1. cubic AlCr5Se8(100) surface (F-43m), terminated by half a plane of Cr over 2 Se, from the bulk band edges: DFT-r2SCAN conduction band minimum below the vacuum level 4.52 eV
2. orthorhombic BaAl4S7(100) surface (Pmn2_1), terminated by BaS over AlS2, from the bulk band edges: DFT-r2SCAN conduction band minimum below the vacuum level 2.04 eV